Computed values

Task: estimate the RPA@PBEsol result for Mn₂AlAu (space group P4/mmm, no. 123) (remark: doubtful: it includes the strain energy of another functional's geometry).
Answer: ΔH_f -0.21 eV/atom

Q: What does r2SCAN give for AgNi₃Cu₂ (space group P3̄m1, no. 164)?
A: The ΔH_f is 0.18 eV/atom.

Q: What does r2SCAN give for Fr₂KI₃ (space group P3̄m1, no. 164) (ordered, space group P3m1, 33% unlike pairs)?
A: The ΔH_f is -1.82 eV/atom.

Task: estimate the LDA result for MnFe3Si4 (space group R3) (remark: doubtful: it includes the strain energy of another functional's geometry).
Answer: ΔH_f -0.66 eV/atom

Task: estimate the OFR2 result for La₂Pt₂Pd₄B (space group I4/mmm, no. 139) (remark: doubtful: it includes the strain energy of another functional's geometry).
Answer: ΔH_f -0.83 eV/atom

Task: estimate the PBEsol result for Hg₃ZrSe₂Br₆ (space group P2₁/c, no. 14).
Answer: ΔH_f -0.90 eV/atom

Q: What does PBEsol give for Mn3Ni (space group I4/mmm)?
A: The ΔH_f is -0.05 eV/atom.

Task: estimate the MACE-MPA-0 (machine-learned potential) result for Sn₃TeSe₅ (space group R3, no. 146) (remark: doubtful: it includes the strain energy of another functional's geometry).
Answer: ΔH_f -0.31 eV/atom

Task: estimate the PET-OMAD-S (machine-learned potential) result for MgNa2SnS4 (space group P-42m).
Answer: ΔH_f -0.95 eV/atom

Task: estimate the LDA result for FeCo₂Al₃ (space group I4/mmm, no. 139) (ordered, space group I4/mmm, 56% unlike pairs).
Answer: ΔH_f -0.61 eV/atom

Task: estimate the WC result for Mg₃Y₃PtCuAl (space group P6̄, no. 174) (remark: doubtful: it includes the strain energy of another functional's geometry).
Answer: ΔH_f -0.50 eV/atom

Q: What does r2SCAN+D3(BJ) give for ZrSn₃S₈ (space group P3m1, no. 156)?
A: The ΔH_f is -0.90 eV/atom.

Q: What does SevenNet-l3i5 (machine-learned potential) give for Mn2Pd3Ni3 (space group Pmmm)?
A: The ΔH_f is -0.14 eV/atom.

Q: What does r2SCAN give for VNi2Ga (space group P4/mmm)?
A: The ΔH_f is -0.26 eV/atom.

Task: estimate the rev-vdW-DF2 result for WTa₃S₈ (space group P6̄m2, no. 187).
Answer: ΔH_f -1.13 eV/atom

Task: estimate the WC result for V₅Pt (space group C2/m, no. 12) (remark: doubtful: it includes the strain energy of another functional's geometry).
Answer: ΔH_f -0.29 eV/atom